DFT results

r²SCAN predicts that ordered Al0.5Ga3.5C3 in Pm, #6 (remark: doubtful) has an electron band mass of 0.23 m_0.
r²SCAN+D3(BJ) predicts that a sheet of tetragonal BiOCl in P4/nmm (2 layers) has an electron band mass of 0.29 m_0.
TASK predicts that bromine monochloride (BrCl) in Cmcm, #63 has an electron band mass of 1.82 m_0.
r²SCAN gives GaAl4N2P3 in I-4m2 (remark: doubtful: the gap is so narrow that the bands may be inverted) an electron band mass of 0.15 m_0.
r²SCAN+rVV10 predicts that Al2Te2ClI in P1 has an electron band mass of 0.38 m_0.
r²SCAN gives Sr2ZnNBi in P21/m, #11 (remark: doubtful) an electron band mass of 0.65 m_0.
GGA-PBEsol predicts that Zr2N2O in I4/mmm, #139 (remark: doubtful) has an electron band mass of 0.32 m_0.
GGA-PBEsol predicts that NaCd2InS4 (sodium cadmium indium sulfide) in I-42m, #121 has an electron band mass of 0.18 m_0.
LMBJ gives BaCaAl4O8 (barium calcium aluminum oxide) in Pm, #6 (remark: doubtful) an electron band mass of 1.91 m_0.
HSE predicts that beta-Si3N4 in P63/m has an electron band mass of 0.48 m_0. In the lab, Si3N4 (amorphous) shows an electron mass of 0.5 m_e (film, approximate value).
GAM gives Zn2Cd3Te4Se in Cm, #8 an electron band mass of 0.05 m_0.
r²SCAN predicts that Cu8Ba4Te3Se5 in Pm, #6 has an electron band mass of 0.52 m_0.
PBEsol+D3(BJ) predicts that K3RbAl4As4O2 in P1 has an electron band mass of 0.21 m_0.
GGA-PBEsol predicts that CsKNa2Mg4Bi4 in I4mm (remark: doubtful: the gap is so narrow that the bands may be inverted) has an electron band mass of 0.05 m_0.
mBJ gives MgCuAgTiS4 in I-4 an electron band mass of 1.23 m_0.
GGA-PBEsol predicts that ZrAuAgK2Te4 in C222, #21 has an electron band mass of 0.51 m_0.